Calculations on La6Co2Pt in P-31m with LDA yield a formation energy per atom of -0.27 eV atom⁻¹.

With r²SCAN, we obtain for Ag4InGaB2S8 in C2 a formation energy per atom of -0.47 eV atom⁻¹.

Calculations on Y4Hf3 in I4/mmm (biaxial ε∥ = +1%, (001) plane) with PET-OMat-S (machine-learned potential) yield a V/N of 27.7 Å³/atom.

With GGA-PBEsol, we obtain for Na4LiI5 in R-3m (biaxial ε∥ = -2%, (11-20) plane) a theoretical electronic band gap of 3.63 eV.

With SevenNet-0 (machine-learned potential), we obtain for Sc2SbPO6 in R3m a B0 of 63 GPa.

Calculations on Sn2PSe2 in R-3m (+1.6% [11-20] uniaxial strain) with rev-vdW-DF2 yield an average DOS within approximately ±0.2 eV of the Fermi level of 0.268 states/eV per atom, a ΔE vs. the undeformed cell of 1.705 meV/atom and an applied uniaxial stress (σ > 0 for tension) of 1.319 GPa.

Calculations on As4GeS8 in F-43m (pressure: 4.5 GPa) with PBEsol+D3 yield a directional harmonic mean hole mass ⟨1/mh*⟩⁻¹ of 0.561 mₑ and a median optical excitation energy of 3.502 eV.

With GGA-PBEsol, we obtain for GeSnSTe in P4/mmm (pressure: 2 GPa) a V/N of 24.5 Å³/atom.

Calculations on Sr2TeSe2 in I4/mmm (pressure: 1 GPa) with GGA-PBEsol yield an effective mass of electrons of 0.30 mₑ.

With r²SCAN, we obtain for Ti5In4Ga in P4/mmm (-3% [110] uniaxial strain) a strain averaged over the two transverse directions of 1.050 %.

Calculations on Ga5Al3Te3Se5 in P3m1 (shear strain of +3.6% between the [11-20] and [1-100] directions) with rev-vdW-DF2 (remark: doubtful: the gap is so narrow that the bands may be inverted) yield a directional harmonic mean hole mass ⟨1/mh*⟩⁻¹ of 0.262 mₑ.

With LDA+SOC, we obtain for 1T-vanadium ditelluride in P-3m1 (biaxial ε∥ = -3%, (0001) plane) a total magnetic moment per atom of 0.12 Bohr magnetons per atom.

With LDA, we obtain for CoPd5 in Cmmm a total magnetic moment per atom of 0.58 Bohr magnetons per atom.

Calculations on MnZn3Te4 in R3m (spins up-up-down) with HSE06 yield a total magnetic moment per atom of 0.21 Bohr magnetons per atom.

With GGA-PBEsol, we obtain for In4GaScN6 in P3 an effective mass of electrons of 0.15 mₑ.

Calculations on MnCo4Te6 in R-3 (-3% biaxial strain parallel to (0001), zero out-of-plane strain) with HSE06 (remark: not the ground state) yield a theoretical electronic band gap of 0.00 eV.

With r²SCAN, we obtain for Zn2Cd3Se3Te2 in R3m a formation energy per atom of -0.66 eV atom⁻¹.

Calculations on Co4Ga3Pb in R-3m with MACE-MPA-0 (machine-learned potential) yield an elastic tensor component C44 of 30.20 GPa, a Poisson's ratio (Voigt–Reuss–Hill average) of 0.350, a longitudinal sound velocity vl (polycrystalline) of 4.046 km/s, a transverse wave speed cT in a polycrystalline solid of 1.942 km/s and an elastic Debye temperature θD of 270.6 K.

Calculations on HfMoSe4 in Cm with optB88-vdW yield an average DOS within approximately ±0.2 eV of the Fermi level of 0.564 states/eV per atom.

Calculations on Ti2Ta2Nb2C3 in C2/m with r²SCAN yield a minimum distance from Ta to its nearest neighbors of 2.167 angstrom and a maximum distance from Ta to its first-shell neighbors of 2.182 angstrom.

Calculations on C52H62Si2 in P-1 (pressure: 1.5 GPa) with MACE-MPA-0+D3(BJ) (machine-learned potential) (remark: without LO-TO splitting) yield a top zone-centre optical mode of 3135 1/cm.

Calculations on In4AlP4Sb in Imm2 (biaxial ε∥ = +1.5%, (001) plane) with GFN1-xTB (tight binding) yield a V/N of 26.7 Å³/atom.

Calculations on Ba4Hf3O10 in I4/mmm with PET-OMAD-S (machine-learned potential) yield a V/N of 15.2 Å³/atom.

Calculations on RbGaBr6 in P1 with GGA-PBEsol yield an elastic Debye temperature θD of 82.82 K.

Calculations on HoSCl in Pmmn (pressure: 2 GPa) with rev-vdW-DF2 yield a lattice parameter a of 3.980 angstrom, a b of 5.267 angstrom, a c of 7.032 angstrom, a calculated density of 5.238 g cm⁻³, a mean NN distance of 2.651 angstrom and a minimum distance from S to its nearest neighbors of 2.679 angstrom.

With r²SCAN, we obtain for Al4PAsSb2 in Amm2 (at 1 GPa) a theoretical lowest direct band-gap energy E_dir of 0.981 eV.

With HSE06, we obtain for LaCoAs in I41md a formation energy per atom of -0.75 eV atom⁻¹.

Calculations on Pb3SeTe2 in P-3m1 with LDA yield a formation energy per atom of -0.41 eV atom⁻¹.

With GGA-PBEsol, we obtain for SrTaO3 in I4/mcm (+1.5% uniaxial strain along [110]) an average DOS within approximately ±0.2 eV of the Fermi level of 0.240 states/eV per atom, a ΔE vs. the undeformed cell of 2.726 meV/atom and an applied uniaxial stress (σ > 0 for tension) of 4.634 GPa.

Calculations on NbCoNiAl in P42/mmc with PBEsol+DMFT yield a long-time d-shell moment in the paramagnet (maximum over sites) of 0.513 μ_B, a largest instantaneous d-electron local moment of 1.717 μ_B and a m*/m_band of 1.689.

Calculations on NiPdSi2 in P4mm with GGA-PBEsol yield an average DOS within approximately ±0.2 eV of the Fermi level of 0.286 states/eV per atom and a Fermi velocity averaged over the Fermi surface of 6.380 10⁵ m/s.

With PET-OMat-S (machine-learned potential), we obtain for ZrTiPd2Si4 in Pm (biaxial ε∥ = +0.75%, (001) plane) a ΔE vs. the undeformed cell of 0.990 meV/atom and a ⟨σ∥⟩ (tension positive) of 1.306 GPa.